First-principles data

Crystal; Symmetry; System; Theory; Remark; Mean electron mass [m_e]
C5N4; R3c; +2% equibiaxial strain in (11-20); PBEsol+D3(BJ); doubtful; 2.84
Cs2TlCl5; I4mm; +0.75% uniaxial deformation along [110]; WC; -; 0.73
KCdCO3Cl; P-6m2; -; DFT (LDA); -; 0.33
K3MnCl5; I4/mcm; -; DFT-PBEsol; doubtful; 5.18